First-principles data

According to DFT-LDA, ZrTiTe4 (space group C2/m) has an average volume per atom of 27.1 Å³/atom.